Relaxed structures from a DFT study of Na on Sn's site in Zn2SnO4 (P4122)

They can include metastable forms and reference structures, such as a clean host or a free molecule. Learned potentials proposed many of the starting structures, and made any amorphous part.

A periodic cell (NaO64Sn15Zn32, charge -3), relaxed in DD-RSH-CAM with forces of up to 0.13 eV/Å left:
112
Lattice="6.133 6.133 -8.6148 6.133 -6.133 -8.6148 -6.133 6.133 -8.6148" pbc="T T T"
Zn 4.748 6.139 -23.709
O 4.535 3.212 -21.652
O 4.548 6.045 -21.591
Zn 6.129 4.739 -21.54
O 7.724 3.2 -21.43
O 2.942 4.563 -19.492
O 6.234 4.569 -19.452
O 6.226 1.585 -19.386
Sn 7.577 3.069 -19.38
O 9.054 1.598 -19.287
O 2.94 7.719 -19.281
Zn 4.593 4.545 -18.278
O 1.392 3.026 -17.355
O 7.727 0.112 -17.298
Zn 6.002 1.398 -17.271
O 7.757 2.959 -17.349
O 1.572 6.231 -17.279
O 1.585 9.028 -17.343
O 10.67 0.111 -17.168
Zn 0.13 1.398 -17.193
Na 3.066 1.405 -17.232
Sn 9.199 1.472 -17.233
O 4.559 6.231 -17.186
Sn 3.066 7.571 -17.233
O 4.739 -0.063 -17.126
O 4.74 3.026 -17.109
Zn 1.538 4.545 -16.187
Zn 7.643 4.567 -16.141
Zn 4.651 0.036 -15.162
O 9.343 1.598 -15.178
O 3.193 7.72 -15.184
O -0.094 1.586 -15.079
O 6.072 1.584 -15.098
Sn 4.657 3.034 -15.119
Sn -1.445 3.069 -15.085
Zn -1.403 6.135 -15.073
Zn 4.736 6.115 -15.081
O -0.101 7.72 -15.124
Sn -1.468 9.207 -15.074
O 9.319 -1.588 -14.978
O 3.287 1.578 -14.979
O -0.102 4.569 -15.012
O 3.19 4.563 -14.974
O 6.036 4.559 -14.994
O -0.106 10.674 -15.005
Zn 1.616 1.549 -14.035
Zn 7.674 1.55 -14.011
Zn 1.548 7.684 -13.995
O 4.513 -2.95 -13.031
O -1.593 3.2 -13.034
O 4.562 3.243 -13.014
O -1.579 6.035 -12.984
O 4.534 6.061 -12.979
Sn 3.071 -1.451 -12.928
Sn 9.191 -1.453 -12.918
Zn 6.14 -1.393 -12.929
O 1.578 -0.098 -12.866
O 4.561 -0.116 -12.937
O 7.731 -0.072 -12.872
Zn 0.004 4.739 -12.925
Sn 3.073 4.68 -12.932
Zn 6.125 4.739 -12.921
O 1.584 6.045 -12.875
O 7.702 -2.89 -12.836
O 1.597 3.212 -12.812
O 7.751 3.184 -12.818
Zn -1.549 1.55 -11.856
Zn 4.597 1.563 -11.903
Zn -1.617 7.682 -11.815
O 2.934 -1.592 -10.876
O 6.228 -1.574 -10.857
O -3.172 4.5 -10.887
O 2.946 4.545 -10.873
O 6.22 4.529 -10.861
O -3.288 7.711 -10.87
O 6.193 -4.549 -10.752
Zn 1.402 0.002 -10.777
Zn 7.529 -0.018 -10.77
Sn 1.467 3.074 -10.775
Sn 7.591 3.07 -10.777
O 0.105 4.541 -10.845
Zn 1.384 6.139 -10.756
Sn 7.608 -3.099 -10.731
O 0.1 1.587 -10.726
O 2.939 1.597 -10.666
O 6.227 1.579 -10.733
Zn -4.652 6.168 -10.688
Zn 4.622 -1.566 -9.709
Zn -1.534 4.607 -9.667
Zn 4.633 4.636 -9.694
O 1.581 0.097 -8.662
O 1.593 2.942 -8.723
O -4.74 6.07 -8.725
O 4.551 0.098 -8.573
Zn -0.003 1.403 -8.611
Zn 6.135 1.403 -8.624
Sn 3.066 1.459 -8.618
O 4.508 -3.174 -8.501
O -1.586 2.895 -8.506
O 4.539 2.942 -8.512
Zn -4.6 4.608 -7.569
Zn 1.499 4.636 -7.542
O 3.193 1.597 -6.57
O -0.095 1.579 -6.502
Sn -1.458 3.071 -6.458
O 3.198 -1.592 -6.359
O -0.088 4.53 -6.375
O -2.961 4.5 -6.348
Zn 1.535 1.563 -5.333
Sn 3.06 -1.451 -4.307
O 1.571 -0.116 -4.298
Zn -1.542 1.55 -3.224

A periodic cell (NaO64Sn15Zn32, charge -2, net moment 1 μB), relaxed in DD-RSH-CAM with forces of up to 0.23 eV/Å left:
112
Lattice="6.133 6.133 -8.6148 6.133 -6.133 -8.6148 -6.133 6.133 -8.6148" pbc="T T T"
Zn 4.747 6.148 -23.704
O 4.531 3.212 -21.649
O 4.557 6.048 -21.595
Zn 6.128 4.734 -21.526
O 7.726 3.198 -21.431
O 2.95 4.565 -19.491
O 6.237 4.565 -19.451
O 6.221 1.58 -19.377
Sn 7.576 3.063 -19.379
O 9.06 1.593 -19.283
O 2.94 7.733 -19.275
Zn 4.608 4.553 -18.276
O 1.404 3.016 -17.364
O 7.724 0.099 -17.295
Zn 5.993 1.385 -17.27
Na 3.1 1.498 -17.257
O 7.763 2.953 -17.348
O 1.573 6.23 -17.285
O 1.589 9.037 -17.333
O 10.717 0.122 -17.184
Zn 0.03 1.539 -17.234
Sn 9.19 1.459 -17.229
O 4.565 6.229 -17.182
Sn 3.073 7.563 -17.23
O 4.672 -0.049 -17.136
O 4.747 3.031 -17.113
Zn 1.54 4.549 -16.184
Zn 7.64 4.567 -16.152
Zn 1.543 10.571 -16.06
Zn 4.653 0.043 -15.162
O 9.347 1.593 -15.181
O 3.19 7.724 -15.181
O -0.082 1.586 -15.112
O 6.072 1.578 -15.1
Sn 4.662 3.029 -15.121
Sn -1.448 3.069 -15.074
Zn -1.398 6.133 -15.074
Zn 4.74 6.107 -15.079
O -0.097 7.725 -15.126
Sn -1.477 9.199 -15.07
O 9.326 -1.583 -14.983
O 3.268 1.578 -15.006
O -0.1 4.565 -15.014
O 3.192 4.557 -14.976
O 6.041 4.555 -14.996
O -0.108 10.674 -15.011
Zn 1.615 1.552 -14.023
Zn 7.67 1.554 -14.01
Zn 1.548 7.673 -13.985
O 4.516 -2.95 -13.03
O -1.594 3.193 -13.027
O 4.568 3.24 -13.008
O -1.581 6.035 -12.986
O 4.547 6.053 -12.968
Sn 3.073 -1.454 -12.907
Zn 6.142 -1.385 -12.936
Sn 9.194 -1.443 -12.921
O 1.577 -0.103 -12.87
O 4.558 -0.115 -12.944
O 7.731 -0.067 -12.87
Zn 0.006 4.741 -12.924
Sn 3.076 4.679 -12.934
Zn 6.123 4.717 -12.935
O 1.586 6.042 -12.871
O 7.708 -2.891 -12.843
O 1.598 3.212 -12.815
O 7.74 3.198 -12.812
Zn 4.592 1.559 -11.896
Zn -1.545 1.545 -11.848
Zn -1.613 7.678 -11.816
O 2.934 -1.597 -10.865
O 6.225 -1.565 -10.856
O -3.191 4.532 -10.885
O 2.946 4.543 -10.873
O -3.3 7.707 -10.86
Zn 1.401 -0.001 -10.775
Zn 7.527 -0.003 -10.776
Sn 1.462 3.074 -10.778
Sn 7.594 3.076 -10.772
O 0.103 4.544 -10.844
O 6.26 4.588 -10.798
Zn 1.385 6.137 -10.759
O 6.203 -4.553 -10.734
Sn 7.612 -3.07 -10.748
O 0.1 1.583 -10.724
O 2.936 1.597 -10.666
O 6.224 1.598 -10.726
Zn 4.614 -1.551 -9.708
Zn -1.524 4.603 -9.669
Zn 4.601 4.619 -9.699
O 1.58 0.098 -8.665
O 1.594 2.938 -8.726
O -4.777 5.999 -8.684
O 4.554 0.1 -8.569
Zn -0.002 1.403 -8.613
Zn 6.133 1.397 -8.624
Sn 3.065 1.456 -8.62
O 4.515 -3.178 -8.504
O -1.593 2.9 -8.505
O 4.537 2.943 -8.509
Zn 1.498 4.622 -7.54
O 3.194 1.593 -6.571
O -0.094 1.571 -6.505
Sn -1.45 3.062 -6.457
O 3.198 -1.601 -6.367
O -0.097 4.535 -6.381
O -2.961 4.5 -6.339
Zn 1.538 1.57 -5.36
Sn 3.069 -1.459 -4.321
O 1.569 -0.118 -4.32
Zn -1.548 1.548 -3.225
Zn 1.475 0.082 -2.24

A periodic cell (NaO64Sn15Zn32, charge +3), relaxed in HSE06 with forces of up to 0.10 eV/Å left:
112
Lattice="6.133 6.133 -8.6148 6.133 -6.133 -8.6148 -6.133 6.133 -8.6148" pbc="T T T"
Zn 4.685 6.097 -23.722
O 4.556 3.243 -21.676
O 4.551 6.029 -21.629
O 7.744 3.22 -21.461
Zn 6.127 4.715 -21.545
Zn 4.532 7.58 -20.541
O 2.982 4.535 -19.465
O 6.232 4.584 -19.462
Sn 1.622 2.979 -19.358
Sn 7.583 3.081 -19.405
O 6.157 1.584 -19.307
O 9.051 1.584 -19.293
O 3.019 7.793 -19.237
Zn 4.629 4.573 -18.284
O 7.591 0.164 -17.269
O 7.78 3.01 -17.337
O 1.578 6.203 -17.267
O 1.63 9.058 -17.286
O 10.666 0.071 -17.186
Sn 9.183 1.447 -17.234
Zn 6.242 1.715 -17.177
Zn 0.001 7.521 -17.223
Sn 3.079 7.532 -17.165
O 1.629 0.073 -17.083
O 4.737 2.982 -17.123
O 4.581 6.188 -17.118
O 1.597 2.847 -17.036
O 2.748 0.861 -16.741
O 2.341 2.018 -16.128
Zn 1.511 4.705 -16.04
Zn 1.601 10.577 -16.012
O 9.254 1.6 -15.173
Sn 4.761 3.247 -15.179
O -0.186 1.551 -15.102
O 5.922 1.568 -15.121
Sn -1.508 3.074 -15.071
Zn -1.39 6.151 -15.073
O -0.058 7.71 -15.126
O 3.225 7.764 -15.119
Sn -1.431 9.206 -15.108
O 9.333 -1.574 -15.007
O 3.315 -1.466 -14.966
O -0.11 4.548 -14.997
O 3.191 4.56 -14.98
O 6.141 4.647 -14.982
Zn 4.81 6.216 -15.003
O -0.063 10.695 -15.027
Zn 4.963 -0.037 -14.791
Zn 1.554 7.688 -13.983
Zn 7.68 1.553 -13.939
Zn 1.137 1.566 -13.74
O 4.508 3.159 -13.121
O 4.584 -2.91 -12.987
O -1.612 3.184 -12.991
O -1.564 6.05 -12.971
Sn 3.083 -1.431 -12.887
Sn 9.176 -1.446 -12.943
O 1.573 -0.065 -12.858
O 4.602 -0.087 -12.859
Sn 3.082 4.701 -12.922
Zn 6.157 4.749 -12.889
Zn 0.01 4.779 -12.938
O 1.586 6.06 -12.865
O 4.587 6.056 -12.937
O 7.714 -2.922 -12.816
O 7.677 -0.083 -12.83
O 1.578 3.214 -12.824
O 7.703 3.206 -12.799
Zn 6.15 -1.508 -12.747
Zn -1.572 7.763 -11.975
Zn 4.607 1.594 -11.812
O 2.953 -1.586 -10.854
O -3.114 4.515 -10.85
O 2.96 4.565 -10.869
O -3.21 7.625 -10.862
Zn 1.381 0.018 -10.751
Sn 1.504 3.092 -10.757
O 0.078 4.56 -10.817
O 6.286 4.621 -10.764
Zn 1.376 6.171 -10.771
O 6.329 -1.684 -10.666
Zn 7.523 -0.036 -10.732
O 2.935 1.589 -10.691
O 6.248 1.578 -10.702
O 0.008 1.686 -10.735
Sn 7.597 3.081 -10.729
O 6.252 -4.541 -10.628
Zn -1.474 3.567 -10.269
Na -1.893 6.267 -9.757
Zn 4.606 -1.569 -9.668
Zn 4.611 4.583 -9.696
O 1.577 0.111 -8.696
O 1.612 2.948 -8.717
Zn 6.059 -4.73 -8.622
O 4.568 0.073 -8.569
Zn 0.02 1.368 -8.569
Sn 3.09 1.453 -8.625
O 4.542 -3.218 -8.508
O -1.561 2.866 -8.487
O 4.573 2.935 -8.546
Zn 1.597 -1.478 -7.551
Zn 1.575 4.605 -7.584
O 3.224 1.592 -6.566
O -0.033 1.613 -6.483
O 3.196 -1.567 -6.366
Sn -1.399 3.089 -6.439
O -0.032 4.567 -6.444
Zn 1.6 1.57 -5.379
Sn 3.058 -1.432 -4.32
O 1.574 -0.079 -4.285
Zn -1.522 1.56 -3.186
Zn 1.434 0.083 -2.241

A periodic cell (NaO64Sn15Zn32, charge +1, net moment 2 μB), relaxed in HSE06 with forces of up to 0.13 eV/Å left:
112
Lattice="6.133 6.133 -8.6148 6.133 -6.133 -8.6148 -6.133 6.133 -8.6148" pbc="T T T"
Zn 4.765 6.143 -23.726
O 4.551 3.224 -21.653
O 4.567 6.068 -21.626
Zn 6.114 4.736 -21.526
O 7.717 3.189 -21.442
Zn 4.575 7.665 -20.479
O 2.953 4.57 -19.494
Sn 7.566 3.066 -19.392
O 6.215 4.569 -19.447
O 6.16 1.585 -19.293
O 9.042 1.579 -19.29
O 2.942 7.722 -19.294
Zn 4.6 4.575 -18.3
O 1.384 3.012 -17.356
O 7.633 0.138 -17.261
Na 3.109 1.724 -17.315
O 7.757 2.975 -17.328
O 1.558 6.191 -17.301
O 1.593 8.999 -17.339
O 10.753 0.138 -17.202
Sn 9.195 1.445 -17.238
Zn 6.189 1.641 -17.202
O 4.574 6.188 -17.153
Sn 3.068 7.511 -17.232
O 4.756 3.033 -17.083
Zn 1.507 4.562 -16.184
Zn 1.589 10.374 -15.972
O -0.049 1.576 -15.167
O 9.333 1.586 -15.182
O 3.188 7.724 -15.164
O 5.995 -1.516 -15.093
O 6.007 1.549 -15.14
Sn -1.443 3.07 -15.081
Sn 4.73 3.152 -15.097
Zn -1.373 6.15 -15.08
Zn 4.765 6.158 -15.055
O -0.064 7.732 -15.136
Sn -1.453 9.211 -15.089
O 9.34 -1.558 -15.012
O 3.175 4.529 -14.979
O -0.088 4.567 -15.01
O 6.103 4.615 -14.989
O -0.058 10.696 -15.05
O 3.218 -1.608 -14.908
Zn 4.755 0.031 -14.932
O 3.249 1.532 -14.926
Zn 7.689 1.553 -14.007
Zn 1.542 7.659 -13.984
Zn 1.454 1.546 -13.908
O 4.567 -2.929 -12.998
O -1.594 3.187 -13.03
O 4.552 3.22 -13.023
O -1.582 6.049 -12.99
O 4.546 6.062 -12.97
O 7.689 -2.879 -12.868
Sn 3.067 -1.459 -12.871
Zn 6.143 -1.415 -12.911
Sn 9.196 -1.426 -12.941
O 1.562 -0.094 -12.851
O 4.539 -0.051 -12.939
O 7.695 -0.063 -12.895
O 7.691 3.195 -12.853
Sn 3.05 4.702 -12.918
Zn -0.014 4.755 -12.929
Zn 6.125 4.756 -12.909
O 1.569 3.212 -12.811
O 1.554 6.059 -12.847
Zn 4.576 1.594 -11.824
Zn -1.622 7.686 -11.848
Zn 4.57 7.682 -11.835
O 6.203 -1.563 -10.859
O -3.204 4.515 -10.942
O 2.937 4.561 -10.853
O -3.308 7.692 -10.865
Sn 7.61 -3.059 -10.765
O 2.931 -1.589 -10.842
Zn 1.371 0.011 -10.757
Zn 7.51 -0.001 -10.786
Sn 1.454 3.078 -10.754
Sn 7.579 3.071 -10.788
O 0.065 4.561 -10.8
O 6.292 4.645 -10.772
Zn 1.344 6.154 -10.752
O 6.2 -4.573 -10.716
O 0.065 1.598 -10.721
O 2.929 1.598 -10.678
O 6.206 1.596 -10.73
Zn -1.587 4.249 -9.876
Zn 4.603 -1.522 -9.702
Zn 4.615 4.621 -9.698
Zn 6.07 -4.486 -8.679
O 1.578 0.103 -8.674
O 1.586 2.955 -8.702
O 4.561 0.096 -8.57
Zn 0.003 1.382 -8.607
Zn 6.133 1.383 -8.627
Sn 3.073 1.467 -8.62
O -2.351 5.758 -8.62
O 4.498 -3.16 -8.524
O -1.588 2.86 -8.511
O 4.555 2.96 -8.536
O -3.657 5.777 -8.515
Zn 1.562 -1.507 -7.547
Zn 1.543 4.611 -7.549
O 3.21 1.599 -6.565
O -0.066 1.598 -6.504
O 3.209 -1.59 -6.404
Sn -1.441 3.058 -6.447
Zn 1.572 1.594 -5.391
Sn 3.053 -1.453 -4.37
O 1.563 -0.089 -4.363
Zn 1.459 0.111 -2.353

A periodic cell (NaO64Sn15Zn32, charge +3), relaxed in DD-RSH-CAM with forces of up to 0.11 eV/Å left:
112
Lattice="6.133 6.133 -8.6148 6.133 -6.133 -8.6148 -6.133 6.133 -8.6148" pbc="T T T"
Zn 4.716 6.129 -23.739
O 4.531 3.248 -21.692
O 4.551 6.025 -21.662
Zn 6.113 4.709 -21.532
O 7.725 3.204 -21.45
Zn 4.562 7.578 -20.576
O 2.966 4.545 -19.513
O 6.224 4.565 -19.452
Sn 1.587 3.016 -19.408
Sn 7.571 3.072 -19.406
O 6.152 1.582 -19.306
O 9.034 1.585 -19.282
O 3.058 7.863 -19.242
Zn 4.606 4.554 -18.282
O 7.612 0.174 -17.271
O 7.772 3.001 -17.349
O 1.393 3.122 -17.3
O 1.573 6.245 -17.301
O 1.63 9.061 -17.311
O 10.699 0.127 -17.2
Sn 9.181 1.461 -17.235
Zn 6.235 1.733 -17.17
Sn 3.081 7.542 -17.192
O 4.677 2.958 -17.114
O 4.561 6.196 -17.137
O 1.844 0.242 -16.685
O 2.909 0.893 -16.464
Zn 1.514 4.743 -16.048
Zn 1.585 10.366 -15.876
O 3.045 1.369 -15.217
O -0.141 1.604 -15.156
O 9.297 1.615 -15.189
Sn 4.698 3.171 -15.168
O 5.985 1.594 -15.122
Sn -1.495 3.095 -15.077
Zn -1.405 6.166 -15.088
O -0.08 7.744 -15.138
O 3.197 7.754 -15.15
Sn -1.468 9.218 -15.116
O 9.325 -1.566 -15.017
O 3.171 4.53 -14.977
O -0.124 4.577 -15.005
O 6.075 4.596 -15.015
Zn 4.779 6.177 -15.033
O -0.092 10.689 -15.034
O 3.267 -1.557 -14.927
Zn 4.966 0.022 -14.739
Zn 7.697 1.571 -13.962
Zn 1.537 7.662 -13.976
Zn 1.31 1.527 -13.869
O 4.506 3.161 -13.113
O 4.562 -2.928 -12.997
Sn 9.173 -1.431 -12.969
O -1.61 3.199 -13.015
O 4.571 6.027 -12.954
O -1.582 6.054 -12.977
Sn 3.069 -1.453 -12.872
O 7.686 -0.077 -12.852
Sn 3.071 4.681 -12.922
Zn 6.144 4.705 -12.947
Zn 0.005 4.77 -12.943
O 1.585 6.037 -12.863
O 7.718 -2.913 -12.848
Zn 6.144 -1.512 -12.8
O 1.56 -0.101 -12.838
O 4.579 -0.111 -12.841
O 1.59 3.196 -12.826
O 7.719 3.223 -12.799
Zn -1.6 7.772 -11.973
Zn 4.602 1.588 -11.807
Zn 4.581 7.672 -11.821
O 2.929 -1.605 -10.859
O -3.117 4.539 -10.88
O 2.956 4.552 -10.879
Zn 1.375 0.005 -10.753
Zn 7.493 -0.03 -10.756
Sn 1.5 3.088 -10.775
O 0.079 4.546 -10.833
O 6.312 4.641 -10.774
Zn 1.372 6.16 -10.765
O -3.258 7.634 -10.832
O 6.287 -1.654 -10.75
O 2.918 1.59 -10.685
O 6.268 1.613 -10.718
O -0.003 1.71 -10.72
Sn 7.612 3.105 -10.744
O 6.248 -4.54 -10.644
Zn -1.478 3.522 -10.291
Na -1.897 6.247 -9.823
Zn 4.59 -1.534 -9.696
Zn 4.62 4.613 -9.701
O 1.576 0.124 -8.696
O 1.605 2.949 -8.737
Zn 6.03 -4.587 -8.645
O 4.559 0.108 -8.586
Zn 0.012 1.378 -8.574
Zn 6.125 1.417 -8.627
Sn 3.078 1.468 -8.636
O 4.523 -3.182 -8.512
O -1.579 2.87 -8.475
O 4.556 2.95 -8.545
Zn 1.544 4.61 -7.583
Zn 1.564 -1.481 -7.548
O 3.216 1.603 -6.59
O -0.074 1.604 -6.497
O 3.197 -1.57 -6.373
Sn -1.428 3.073 -6.436
O -0.088 4.576 -6.437
Zn 1.577 1.574 -5.421
O 1.566 -0.101 -4.353
Sn 3.063 -1.434 -4.343
Zn 1.395 0.118 -2.38

A periodic cell (NaO64Sn15Zn32, charge +1, net moment 2 μB), relaxed in DD-RSH-CAM with forces of up to 0.15 eV/Å left:
112
Lattice="6.133 6.133 -8.6148 6.133 -6.133 -8.6148 -6.133 6.133 -8.6148" pbc="T T T"
Zn 4.75 6.139 -23.729
O 4.545 3.225 -21.666
O 4.563 6.052 -21.624
Zn 6.115 4.723 -21.525
O 7.727 3.189 -21.433
Zn 4.575 7.657 -20.478
O 2.952 4.563 -19.506
Sn 7.575 3.068 -19.394
O 6.232 4.563 -19.446
O 6.18 1.594 -19.296
O 9.038 1.586 -19.279
O 2.944 7.735 -19.282
Zn 4.607 4.586 -18.301
Na 3.118 1.737 -17.354
O 1.389 3.012 -17.371
O 7.645 0.151 -17.262
O 7.763 2.978 -17.34
O 1.566 6.21 -17.299
O 1.601 9.004 -17.345
O 10.738 0.153 -17.205
Sn 9.193 1.456 -17.238
Zn 6.203 1.661 -17.201
O 4.568 6.209 -17.157
Sn 3.067 7.523 -17.232
O 4.753 3.037 -17.076
Zn 1.5 4.564 -16.19
Zn 1.594 10.369 -15.961
O -0.084 1.585 -15.165
O 9.327 1.597 -15.194
O 3.189 7.732 -15.176
O 5.992 1.561 -15.141
Sn -1.461 3.074 -15.083
Sn 4.733 3.164 -15.105
Zn -1.384 6.15 -15.082
Zn 4.751 6.161 -15.054
O -0.078 7.738 -15.135
Sn -1.458 9.211 -15.09
O 9.344 -1.564 -15.002
O 3.183 4.527 -14.974
O -0.107 4.559 -15.016
O 6.093 4.616 -14.992
O -0.07 10.686 -15.048
O 3.222 -1.624 -14.893
Zn 4.782 0.019 -14.897
O 3.228 1.546 -14.898
Zn 7.686 1.549 -14.002
Zn 1.539 7.652 -13.982
Zn 1.393 1.541 -13.881
O 4.56 -2.937 -13.006
O -1.604 3.187 -13.041
O 4.534 3.203 -13.047
O -1.587 6.032 -12.992
O 4.54 6.037 -12.968
O 7.699 -2.879 -12.859
Sn 3.073 -1.468 -12.871
Zn 6.146 -1.433 -12.897
Sn 9.197 -1.434 -12.942
O 4.546 -0.085 -12.918
O 7.706 -0.077 -12.894
Zn -0.014 4.745 -12.932
Sn 3.05 4.686 -12.924
Zn 6.128 4.742 -12.917
O 1.561 6.038 -12.852
O 1.568 -0.112 -12.848
O 1.569 3.211 -12.8
O 7.699 3.197 -12.84
Zn -1.616 7.684 -11.855
Zn 4.584 1.575 -11.821
Zn 4.571 7.672 -11.838
O 2.93 -1.597 -10.852
O 6.222 -1.569 -10.852
O -3.205 4.51 -10.946
O 2.936 4.549 -10.871
O -3.313 7.701 -10.882
Sn 7.615 -3.058 -10.768
Zn 1.384 0.01 -10.756
Zn 7.523 -0.001 -10.785
Sn 1.461 3.078 -10.754
Sn 7.588 3.073 -10.785
O 0.076 4.551 -10.801
O 6.3 4.632 -10.784
Zn 1.353 6.152 -10.754
O 6.21 -4.566 -10.718
O 0.08 1.604 -10.724
O 2.929 1.607 -10.668
O 6.225 1.603 -10.729
Zn -1.586 4.248 -9.874
Zn 4.606 -1.513 -9.705
Zn 4.618 4.626 -9.7
Zn 6.052 -4.46 -8.684
O 1.586 0.122 -8.674
O 1.593 2.955 -8.714
O 4.555 0.114 -8.572
Zn 0.003 1.394 -8.607
Zn 6.135 1.393 -8.627
Sn 3.075 1.479 -8.622
O -2.353 5.781 -8.61
O 4.486 -3.155 -8.516
O -1.595 2.864 -8.501
O 4.549 2.961 -8.526
O -3.639 5.797 -8.489
Zn 1.564 -1.496 -7.549
Zn 1.543 4.614 -7.549
O 3.211 1.609 -6.577
O -0.084 1.6 -6.505
O -0.136 4.594 -6.467
O 3.206 -1.594 -6.39
Sn -1.447 3.058 -6.443
Zn 1.566 1.59 -5.397
Sn 3.053 -1.461 -4.364
O 1.571 -0.105 -4.37
Zn 1.456 0.117 -2.379
